Computed values

When one Mg adatom at the A step of Cu(111), the step with a square microfacet is calculated with r2SCAN+rVV10 (remark: this method missed its lab check on metal adatoms), the E_ads(step foot) relative to the gas-phase atom (negative = exothermic) is -2.551 eV.
When a single Zr atom adsorbed at the B step edge (triangular microfacet) of Al(111) is calculated with RPBE (remark: the same calculation in r2SCAN+rVV10 missed its lab check on metal adatoms; the adatom is metastable, as it's lower once it enters or rearranges the surface), the E_ads(step foot) relative to the gas-phase atom (negative = exothermic) is -4.984 eV.
When a single Ti atom adsorbed at the B step edge (triangular microfacet) of Hf(0001) is calculated with RPBE (remark: the same calculation in r2SCAN+rVV10 missed its lab check on metal adatoms; functionals disagree on its spin), the E_ads(step foot) relative to the gas-phase atom (negative = exothermic) is -4.470 eV.
We ran r2SCAN+rVV10 on a single Ag adatom at a close-packed step of fcc Co(100) (remark: this method missed its lab check on metal adatoms) and found that its E_ads(step foot) relative to the gas-phase atom (negative = exothermic) is -3.266 eV.
When a single Zr adatom at an A step (with a square microfacet) of Ti(0001) is calculated with GGA-PBEsol (remark: the same calculation in r2SCAN+rVV10 missed its lab check on metal adatoms), the E_ads(step foot) relative to the gas-phase atom (negative = exothermic) is -6.647 eV.
When one Ag adatom at the A step of Os(0001), the step with a square microfacet is calculated with GGA-PBEsol (remark: the same calculation in r2SCAN+rVV10 missed its lab check on metal adatoms), the E_ads(step foot) relative to the gas-phase atom (negative = exothermic) is -3.706 eV.
When a single Mn adatom at a close-packed step of Ir(100) is calculated with r2SCAN+rVV10 (remark: this method missed its lab check on metal adatoms), the E_ads(step foot) relative to the gas-phase atom (negative = exothermic) is -5.139 eV.
We ran RPBE on a single Fe atom adsorbed at the B step edge (triangular microfacet) of Au(111) (remark: the same calculation in r2SCAN+rVV10 missed its lab check on metal adatoms) and found that its E_ads(step foot) relative to the gas-phase atom (negative = exothermic) is -3.112 eV.